r2SCAN+rVV10 predicts that a free-standing (-111) slab of monoclinic (P21/c) ZrO2 with 5 cation layers (with 1 × (O added as a peroxide) on each face per 44 Å² cell) (remark: not checked against measurements) has a surface energy γ (mean of both faces, relative to the crystal and free O2 at 0 K) of 1.41 J/m^2, an E − E_ref (ref.: bulk monoclinic P21/c with isolated O2 at 0 K) of 390.9 meV per cation, an oxygen adsorption energy E_ads per adatom in the peroxo configuration, with respect to the clean film and O2 (exothermic if negative) of 0.135 eV, a vacuum-level difference ΔE_vac between the two sides (absolute value) of 0.00 eV and an IP − IP_bare (each from the bulk valence band edge and averaged over both faces) of 0.21 eV.